Computed values

thermally activated atomic layer deposition of CoSi<sub>2</sub> on (110)-oriented, Co/Si-terminated CoSi<sub>2</sub> via alternating pulses of Co(acac)3 (first) and SiH<sub>2</sub>Cl<sub>2</sub> (second), doses: 10 Pa for 2 s then 100 Pa for 10 s, with 5 s purges, acac: acetylacetonate by a mean-field microkinetic model on RPBE//rev-vdW-DF2 (worse than guessing on published processes) (remark: this model missed its lab check; the model has no sink for the precursor's carbon, so any that stays limits growth; some by-products' volatility is assumed; saturation is unsure, as dense layers rebuild the surface; no growth of CoSi2; that may be false, as this functional puts deposition too far uphill) => net number of Co atoms deposited per unit area per cycle at 100 °C 0.00 atoms/nm², net number of Si atoms deposited per unit area per cycle at 100 °C 0.00 atoms/nm², net number of Co atoms deposited per unit area per cycle at 200 °C 0.00 atoms/nm², net number of Si atoms deposited per unit area per cycle at 200 °C 0.00 atoms/nm², net number of Co atoms deposited per unit area per cycle at 300 °C 0.00 atoms/nm², net number of Si atoms deposited per unit area per cycle at 300 °C 0.00 atoms/nm²